Computed values

- Li2PdBr6 (P-31m), isolated sheet, thickness of 3 layers: DFT (LDA) E_vac − E_CBM 5.87 eV
- TiTaO4 (P2/c), (010) surface, 11.3 Å thin film: DFT (r2SCAN) E_vac − E_CBM 4.14 eV
- CdSn3Se4 (R-3m), (10-10) surface, 3.6 Å film: hybrid DFT (HSE06) E_vac − E_CBM 4.24 eV
- CuAlSe2 (P42/m), (101) surface, 4.2 Å thin film: PBEsol+D3(BJ) E_vac − E_CBM 3.58 eV
- B5As3Sb2 (C2), (100) surface, 11.7 Å thin film: HISS E_vac − E_CBM 5.06 eV
- In2Ga2SSe3 (Pm), isolated sheet, thickness of 2 layers: DFT (LDA) (remark: doubtful) E_vac − E_CBM 4.87 eV
- In5NP2As2 (Cm), (010) surface, 8.2 Å film: HISS E_vac − E_CBM 3.96 eV
- Zn5SeTe4 (I-4m2), (100) surface, 4.2 Å thin film: vdW-DF2 E_vac − E_CBM 3.92 eV
- InGa4P4Sb (Imm2), (100) surface, 7.9 Å thin film: DFT (PBEsol) E_vac − E_CBM 4.05 eV
- LiTlCl4 (C2/m), isolated sheet, 1-layer: r2SCAN+D4 E_vac − E_CBM 5.64 eV
- Tl4ZrTe4 (C2/m), (110) surface, 4.0 Å film: DFT (PBEsol) E_vac − E_CBM 4.07 eV
- TlAsTe2 (R3m), (11-20) surface, 10.4 Å film: DFT (r2SCAN) E_vac − E_CBM 3.78 eV